Within PBEsol, MgY2In in Fm-3m is found to have a V/N of 25.6 Å³ per atom.

Within PET-OMat-S (machine-learned potential), PbRbSbCl₆ in #149 is found to have an enthalpy of formation of -1.42 eV per atom.

Zn2Ge in Fm-3m was studied in LDA, where its wavenumber of the lowest-lying optical phonon at the Brillouin zone centre (negative if imaginary) equals 130.7 cm-1.

Ta₂NaRbO₆ in #225 was studied in MACE-MPA-0+D3(BJ) (machine-learned potential), where its compression modulus equals 188 GPa.

Within HSE06, TiIrMgAl in F-43m is found to have a calculated E_gap of 1.65 eV.

GaMnGe in #129 (biaxial ε_∥ = -2.4%, (100) plane) was studied in r²SCAN (remark: without LO-TO splitting), where its top zone-centre optical mode equals 274 cm-1.

ZnMg₂O₃ in #71 (under uniaxial strain of +1.6% in the [001] direction) was studied in PBEsol, where its energy relative to the unstrained structure equals 1.748 meV per atom and its stress along the uniaxial loading direction (positive for tension) equals 4.082 GPa.

Ga₂CuRh₄Cr in #123 (at p = 10 GPa) was studied in r²SCAN, where its D(E) averaged from about 0.4 eV below to about 0.4 eV above E_F equals 0.458 states/eV per atom, its highest Gamma-point phonon wavenumber of the calculated cell equals 298.9 cm-1 and its maximum spin magnetic moment on a single atom equals 2.599 μB.

Within r²SCAN, Al₃CuY₂ in #8 is found to have an electron-phonon interaction constant lambda of 0.428 and an electron mean free path (EMFP) at room temperature of 4.944 nm.

GaNbF₆ in #148 was studied in PBEsol, where its arithmetic mean of the Voigt and Reuss shear moduli equals 1.05 GPa, its aggregate Young's modulus Y (VRH) equals 2.67 GPa, its elastic constant C11 equals 3.76 GPa, its elastic constant C12 equals -0.23 GPa and its elastic constant C13 equals 1.82 GPa.

Ga₃P₂As in #156 (biaxial ε_∥ = -0.75%, (0001) plane) was studied in PBEsol, where its energy relative to the unstrained structure equals 1.522 meV per atom and its average in-plane normal stress (+ tensile, − compressive) equals -1.425 GPa.

InZrLa₂O in #123 was studied in PBEsol, where its elastic constant C33 equals 185.5 GPa, its elastic constant C44 equals 43.06 GPa, its polarization-averaged intraband plasma energy equals 3.283 eV, its bare in-plane plasma frequency ω_p,ab equals 3.084 eV, its c-axis Drude plasma frequency equals 3.648 eV and its orientationally averaged ρλ figure of merit equals 15.38 10⁻¹⁶ Ω m².

In₄NSbPAs in #8 (under uniaxial strain of +1.5% in the [010] direction) was studied in HISS+SOC, where its V/N equals 24.9 Å³ per atom.

Within r²SCAN, RuOsP₄ in #10 is found to have a wavenumber of the lowest-lying optical phonon at the Brillouin zone centre (negative if imaginary) of 177.8 cm-1, a Tr(κ_L)/3 at room temperature of 35.09 W/m·K and an average κ_L at room temperature (isotopically pure) of 36.66 W/m·K.

Within PBEsol, PtTiSr₂O₆ in #87 (remark: doubtful) is found to have a direction-averaged optical dielectric constant of 7.170 and an orientationally averaged refractive index in the long-wavelength limit of 2.678.

Cu2MgGeSe4 in I-4 was studied in SevenNet-l3i5 (machine-learned potential), where its enthalpy of formation equals -0.48 eV per atom.

PbRhZrLi in #216 was studied in LDA, where its V/N equals 16.6 Å³ per atom.

Al₃In₂CuY₃ in #189 was studied in HSE06, where its V/N equals 21.8 Å³ per atom.

Within SCAN, Ag₅CaSi in #123 (remark: doubtful: it includes the strain energy of another functional's geometry) is found to have an enthalpy of formation of 0.03 eV per atom.

MgZn4S4Te in R3m was studied in HSE06, where its V/N equals 22.2 Å³ per atom.

Within r²SCAN, Cs3Ag2AuCl6 in C2/m is found to have an electron band mass of 0.69 m₀.

Within HSE06, Hf₂NaN₃ in #164 (biaxial ε_∥ = +1%, (0001) plane) (remark: without LO-TO splitting) is found to have a top zone-centre optical mode of 646 cm-1.

Within PBEsol, YLi₂SbTe₂Se₂ in #10 is found to have an enthalpy of formation of -0.98 eV per atom.

Within QSGW, h-boron nitride (under uniaxial strain of +0.75% in the [11̄00] direction) is found to have a calculated E_gap of 6.88 eV. In experiments on unstrained BN (hexagonal, P63/mmc), the band gap is 6.4 eV (approximate).

Within AM05, HfAu in P4/mmm is found to have a V/N of 18.5 Å³ per atom.

Cu₂Sr₂GeSi in #99 was studied in r²SCAN, where its phonon resistivity ρ_ph perpendicular to c at room temperature equals 20.04 uOhm cm, its phonon-limited electrical resistivity ρ_c at room temperature equals 192.3 uOhm cm, its electron-phonon interaction constant lambda equals 0.389 and its electron mean free path (EMFP) at room temperature equals 6.605 nm.

Within HSE03, magnesia in #186 (at the lattice parameters of ZnO) is found to have a calculated E_g^dir of 5.046 eV. As measured, unstrained MgO (rock-salt, Fm-3m) has a band gap of 7.8 eV (approximate).

Bi₂Sb₂S₃Te₃ in #166 ([11̄00], [0001] shear strain component = +2.25%) was studied in PET-MAD-S 1.6+D3(BJ) (machine-learned potential), where its wavenumber of the lowest-lying optical phonon at the Brillouin zone centre (negative if imaginary) equals 15.04 cm-1.

Pt₂Te in #194 was studied in r²SCAN (remark: without LO-TO splitting), where its top zone-centre optical mode equals 165 cm-1.

Within PBEsol, dititanium carbide in #164 is found to have an in-plane ρ_0 × λ (⊥ c) of 11.65 10⁻¹⁶ Ω m², a ρλ product along [001] of 26.22 10⁻¹⁶ Ω m² and a total energy with respect to the Fd3̄m structure of 55.68 meV per atom.

TiAu₃NaS₄ in #215 was studied in PBEsol+DMFT, where its calculated E_gap equals 0.67 eV.

Within r²SCAN, NbNi3 in Fmmm is found to have a calculated E_gap of 0.00 eV.